Calculated properties

Sc3RhZn2 [#123] / vdW-DF3-opt1 / density of states within about 0.2 eV of the Fermi energy 0.757 states/eV per atom
Ca6Ge2O [#225], in the unit cell of Ca6Sn2O / SevenNet-l3i5 (machine-learned potential) (remark: without LO-TO splitting) / maximum zone-center phonon frequency (no LO-TO splitting) 269 cm-1